Calculated properties

O solute at the 52.2° asymmetric Σ75 (3 -4 0)/(2 -11 10) boundary in NiAl (CsCl structure), lowest arrangement found, 4.88 solute atoms per nm² / RPBE (remark: not checked against measurements; the solute changed the boundary's structure; a lower structure may exist) / mean energy change per solute atom on segregation from its lowest-energy site in bulk NiAl (negative if trapped): -2.75 eV